Simulation summary

Q: What does GGA-PBEsol give for an antimony substitutional on silicon in LaMn2Si2 in I4/mmm (under -1.5% of biaxial strain in the (001) plane, 25% Sb)?
A: The density of states N(E) averaged over approximately E_F ± 0.4 eV is 0.637 states/eV per atom, the spin polarisation near the Fermi level is -6.82 %, the total magnetization of the cell is 6.984 μ_B and the largest atomic spin magnetic moment is 1.853 μ_B.

Q: What does r²SCAN give for S4TaW in P-6m2?
A: The density of states N(E) averaged over approximately E_F ± 0.4 eV is 0.320 states/eV per atom.

Q: What does GGA-PBE give for LiZn in P4/mmm?
A: The density of states N(E) averaged over approximately E_F ± 0.4 eV is 0.307 states/eV per atom.

Q: What does r²SCAN give for Y2BiO2 in I4/mmm (under -0.75% of biaxial strain in the (001) plane (on the ordered crystal's own axes))?
A: The density of states N(E) averaged over approximately E_F ± 0.4 eV is 0.113 states/eV per atom.

Task: estimate the LDA result for MoTe8Ti2W in P3m1.
Answer: density of states N(E) averaged over approximately E_F ± 0.4 eV 0.446 states/eV per atom

Q: What does GGA-PBE give for Sc3TiN4 in Pm-3m?
A: The density of states N(E) averaged over approximately E_F ± 0.4 eV is 0.173 states/eV per atom.

Q: What does GGA-PBE give for a 2D slab of HfSe2SnTe2?
A: The density of states N(E) averaged over approximately E_F ± 0.4 eV is 0.274 states/eV per atom.

Q: What does LDA give for an arsenic substitutional on selenium (site 5 of 5) in Pt3SSe5 in Cm (1 in 15)?
A: The density of states N(E) averaged over approximately E_F ± 0.4 eV is 0.246 states/eV per atom.

Q: What does r²SCAN give for a zinc substitutional on indium (site 2 of 2) in Ag3In2Zr3 in Pmm2 (1 in 8)?
A: The density of states N(E) averaged over approximately E_F ± 0.4 eV is 0.770 states/eV per atom.

Q: What does r²SCAN give for Ni2Cu3Al5 in Cm?
A: The density of states N(E) averaged over approximately E_F ± 0.4 eV is 0.277 states/eV per atom.

Task: estimate the GFN1-xTB (tight binding) result for an aluminum substitutional on silicon (next to 4 Ge) in CGe2Si3 in I-4m2 (6.67% Al).
Answer: density of states N(E) averaged over approximately E_F ± 0.4 eV 0.176 states/eV per atom

Q: What does r²SCAN give for C5GeSn6 in P3m1?
A: The density of states N(E) averaged over approximately E_F ± 0.4 eV is 0.172 states/eV per atom.

Q: What does GGA-PBEsol give for MgCo2 in P63/mmc?
A: The density of states N(E) averaged over approximately E_F ± 0.4 eV is 1.133 states/eV per atom, the spin polarisation near the Fermi level is -48.50 % and the largest atomic spin magnetic moment is 1.322 μ_B.

Task: estimate the r²SCAN+D3(BJ) result for a neutral missing gold atom in C15 Au2Na (24-atom cell).
Answer: density of states N(E) averaged over approximately E_F ± 0.4 eV 0.251 states/eV per atom

Task: estimate the rev-vdW-DF2 result for a niobium substitutional on molybdenum in MoSi4Ti in F222 (1 in 6).
Answer: density of states N(E) averaged over approximately E_F ± 0.4 eV 0.351 states/eV per atom

Q: What does revPBE give for GaPt9Sn2 in P-3m1?
A: The density of states N(E) averaged over approximately E_F ± 0.4 eV is 0.387 states/eV per atom.

Q: What does LDA give for a tellurium substitutional on phosphorus in AgP4TiZn3 in P-43m (1 in 16) (remark: doubtful)?
A: The density of states N(E) averaged over approximately E_F ± 0.4 eV is 0.316 states/eV per atom.

Q: What does r²SCAN give for CMoSTi in P-6m2?
A: The density of states N(E) averaged over approximately E_F ± 0.4 eV is 0.460 states/eV per atom.

Q: What does r²SCAN+rVV10 give for fcc Al?
A: The density of states N(E) averaged over approximately E_F ± 0.4 eV is 0.374 states/eV per atom, the Voigt–Reuss–Hill shear modulus is 40.54 GPa, the modulus of elasticity (Hill average) is 106.2 GPa, the elastic stiffness coefficient c11 is 137.5 GPa, the elastic stiffness coefficient c12 is 71.24 GPa and the elastic stiffness coefficient c44 is 46.39 GPa.
In the lab, Al (Fm-3m) shows a shear modulus of 26 GPa (typical value), a Young's modulus of 69 GPa (293 K), a C11 of 107.3 GPa (fcc, single crystal, 298 K), a C12 of 61 GPa (single crystal, 300 K) and a C44 of 28.5 GPa (fcc).

Q: What does GGA-PBEsol give for a neutral missing silver atom (site 1 of 3) in Ag3Au3In2 in P2 (32-atom cell)?
A: The density of states N(E) averaged over approximately E_F ± 0.4 eV is 0.289 states/eV per atom.

Task: estimate the AM05 result for P substituting for Ge in Si2CGe in P-4m2 (1 in 8).
Answer: density of states N(E) averaged over approximately E_F ± 0.4 eV 0.145 states/eV per atom

Q: What does LDA give for a copper substitutional on nickel in Co3NiSi8 in Pm-3m (1 in 4) (remark: doubtful)?
A: The density of states N(E) averaged over approximately E_F ± 0.4 eV is 0.274 states/eV per atom.

Q: What does LDA give for a chlorine substitutional on selenium (site 1 of 3) in MoSSe3Ta in P3m1 (under +1% of biaxial strain in the (0001) plane, 8.33% Cl)?
A: The density of states N(E) averaged over approximately E_F ± 0.4 eV is 0.275 states/eV per atom.

Q: What does GGA-PBE give for CNTiV in R3m?
A: The density of states N(E) averaged over approximately E_F ± 0.4 eV is 0.442 states/eV per atom.